Formula	Symmetry	Method	Remark	Result
Na3CrF6	P-31c	DFT (PBEsol)	doubtful	electron effective mass m* 7.90 m_0
Ta2B	I4/mcm	vdW-DF-cx	-	density of states N(E) averaged over approximately EF ± 0.2 eV 0.471 states/eV per atom